Simulation summary

Formula  Space group  System  Method  Remark  Result
Si(001) surface with a 2×1 surface unit cell and Cl termination  -  reaction Si2H6(g) + Cl* → SiH3* + SiH3Cl(g) (exchange with a surface group; the two bonds swap partners) at a surface Ge atom next to Ge, 2.36 nm² cell  RPBE//r2SCAN+rVV10  not checked against measurements; includes a rearrangement after desorption  energy required to desorb the gaseous product -1.18 eV
zirconium nitride (ZrN)  Fm-3m, no. 225  neutral zirconium vacancy (V(Zr)), removed Zr referred to the pure element  r2SCAN+rVV10 on rescaled r2SCAN geometries  not checked against measurements  formation energy E_f 2.7 eV